r²SCAN run on La3BeCN2 (P4/mmm, no. 123) finished: net magnetization = 0.0 Bohr magnetons per atom